{"compound": "unsupported 6-cation-layer (001) slab cleaved from ferroelectric o-Hf₀.₅Zr₀.₅O₂ (Pca21)", "system": "polar axis along c, alternating Hf and Zr planes, 4 H₂O adsorbed on each surface and 1 H⁺ transferred from the positive to the negative surface per 26 Å² cell", "method": "r2SCAN on r2SCAN+rVV10 geometries", "remark": "not checked against measurements", "surface energy (mean of both faces, relative to the crystal and free H2O at 0 K) [J/m2]": -0.98, "energy relative to the bulk monoclinic (P21/c) phase and free H2O at 0 K [meV per cation]": -215.6, "energy of the crystal that it was cut from relative to the bulk monoclinic (P21/c) phase [meV per cation]": 55.3}
{"compound": "the first transition state in the aqueous cleavage of the Si-O bond of SiH2(OH)-OSiH3 (a cluster model of hydrogen silsesquioxane) by H3PO4", "system": "3 further explicit waters, etchant at 1 mol/L, associative path; at this point: Si-O forms", "method": "ωB97M-V/SMD//B3LYP-D4", "Si-O Wiberg bond order (bond to the leaving group)": 0.69, "intrinsic atomic orbital charge on the central Si [e]": 1.35, "intrinsic atomic orbital charge on the leaving O [e]": -1.01, "Si-O Wiberg bond order (forming bond)": 0.23}
{"compound": "gaseous Si(OMe)", "system": "name: methoxosilicon", "method": "ωB97X-D3(BJ)", "zero-point energy [eV]": 1.146, "lowest harmonic wavenumber [cm-1]": 132, "highest harmonic wavenumber [cm-1]": 3145}
{"compound": "surface reaction Al(CH₃CH(CH₃)O)I2(ads) → Al(CH₃CH(CH₃)O)I(ads) + I(ads) on Al-terminated γ-TiAl(110)", "method": "optB88-vdW//rev-vdW-DF2", "remark": "the same calculation in rev-vdW-DF2 missed its lab check; the top lies below the separated reactants or products", "activation barrier from the adsorbed reactant [eV]": 0.10, "energy of the transition state relative to the gas-phase reactant [eV]": -2.78}
{"compound": "amorphous In-Ga-Zn-O (In:Ga:Zn = 2:1:2)", "system": "O atom (bonded to 1 In, 1 Ga and 1 Zn; 2.77 Å from the defect) at an O vacancy (charge 0; the missing O was bonded to 2 In, 1 Ga and 1 Zn; nearest metals Zn at 1.5 Å, In at 1.9 Å, Ga at 2.5 Å, In at 2.6 Å and Zn at 3.1 Å)", "method": "HSE06 on r2SCAN geometries", "remark": "such values missed their lab check; a learned potential made the glass", "quadrupole coupling C_Q of ¹⁷O [MHz]": 5.17}
{"compound": "amorphous ZrO2 on amorphous Al2O3", "system": "interstitial H (charge -1; 0.1 Å into the amorphous Al2O3 from the interface; nearest its centre are H at 0.0 Å, Zr at 2.0 Å and Zr at 2.0 Å) in a stack", "method": "PBEsol on HSE06 geometries", "remark": "atoms' shifts narrowly missed their lab check; one small model of the interface", "initial-state Zr 3d binding-energy shift caused by the defect (one atom 2.0 Å from the defect's centre, the lower in value of 2 sorts there) [eV]": -0.36, "initial-state Zr 3d binding-energy shift caused by the defect (one atom 2.0 Å from the defect's centre, the higher in value of 2 sorts there) [eV]": -0.27, "initial-state O 1s binding-energy shift caused by the defect (one atom 2.2 Å from the defect's centre) [eV]": -0.65, "initial-state O 1s binding-energy shift caused by the defect (one atom 2.3 Å from the defect's centre, the lower in value of 2 sorts there) [eV]": -0.26, "initial-state O 1s binding-energy shift caused by the defect (one atom 2.3 Å from the defect's centre, the higher in value of 2 sorts there) [eV]": -0.14, "initial-state O 1s binding-energy shift caused by the defect (one atom 2.4 Å from the defect's centre) [eV]": -0.10}
{"compound": "gaseous ZrF(OH)", "system": "name: fluoro(hydroxo)zirconium", "method": "PBE0-D3(BJ)//ωB97X-D3(BJ)", "remark": "not checked against measurements; a ground state's spin is unsure", "adiabatic ionization energy [eV]": 6.67, "vertical electron affinity [eV]": 0.64, "adiabatic electron affinity [eV]": 0.67}
{"compound": "NHNH(ads) → NHN(ads) + H(ads) on the Mo(321) surface", "method": "non-spin-polarized r2SCAN+rVV10//rev-vdW-DF2", "remark": "the same calculation in rev-vdW-DF2 missed its lab check; these minima needn't be the lowest", "forward barrier from the local minimum just before the transition state [eV]": 0.390, "reverse barrier from the local minimum just after the transition state [eV]": 1.479}